NiAu2 (Cmmm, #65) by r2SCAN (remark: doubtful: two programs disagree under PBEsol) → unit cell dimension a 4.091 Å, b-axis lattice constant 12.18 Å
CsCrS2 (Immm, #71) by PBEsol+DMFT → largest long-lived d-shell local moment in the paramagnetic state 2.312 μB, maximum short-time (τ = 0) d-shell moment 2.895 μB
LuVO3 (Pnma), at 10 GPa by r2SCAN → largest Lu–ligand distance in the first coordination shell 2.596 Å, ΔV/V -4.404 %
PuGa (P4/mmm) by LDA (remark: not the ground state) → DOS near EF (about ±0.2 eV) 1.915 states/eV per atom, mean magnitude of the group velocity on the Fermi surface 2.113 10⁵ m/s, degree of spin polarisation around EF 54.89 %, largest single-site spin moment (m_max) 4.562 μB
CeAu4ZnGa (P4_2/mmc, #131) by PBEsol → calculated density 13.74 g/cm³, ⟨dNN⟩ 2.753 Å, unit cell dimension a 6.946 Å, c 5.327 Å
CoPt2PdSi4 (Pm, #6) by LDA → DOS near EF (about ±0.2 eV) 0.260 states/eV per atom
GeH3BCl5PSi (P2_1/m, #11), under 1 GPa by LDA → hole effective mass (harmonic mean over directions) 1.312 m_e
Hf2SnS4Se2 (P3m1) by HSE12s → theoretical minimum direct band gap 2.129 eV
Sc2SbS (R-3m, #166) by BLYP (remark: doubtful: it includes the strain energy of another functional's geometry) → E_f -1.34 eV/atom
Sr4AuAg3 (Pmm2, #25) by r2SCAN → theoretical electronic band gap 0.00 eV
CaP4 (P2_1/c, #14) by PBEsol → GH 22.18 GPa, aggregate Young's modulus Y (VRH) 58.14 GPa, VRH Poisson's ratio 0.311, vL (polycrystal) 5.789 km/s, vt (polycrystal) 3.034 km/s
Sr2SnRuO6 (C2/m, #12) by HSE06 → largest single-site spin moment (m_max) 1.571 μB